First-principles data

We ran GFN1-xTB (tight binding) on ordered AlAs₀.₅P₀.₅ (P6̄m2, No. 187) (1/1 superlattice) and found that its bulk modulus K is 84 GPa.
We ran GGA-PBEsol on LaScW₂Fe₂ (Pmna, No. 53) (2/2 superlattice) and found that its density of states within about 0.4 eV of the Fermi energy is 1.054 states/eV per atom, its spin polarisation near the Fermi level is -5.01 % and its max. atomic spin moment m_s is 0.596 μ_B.
When NiCo₃Al₂ (P4/mmm, No. 123) is calculated with DFT-LDA, the density of states within about 0.4 eV of the Fermi energy is 1.035 states/eV per atom, the spin polarisation near the Fermi level is -43.55 % and the max. atomic spin moment m_s is 0.855 μ_B.
When K₂AlRhSeS₃ (Cm, No. 8) (1/1 superlattice) is calculated with HSE, the calculated band gap E_g is 2.4 eV.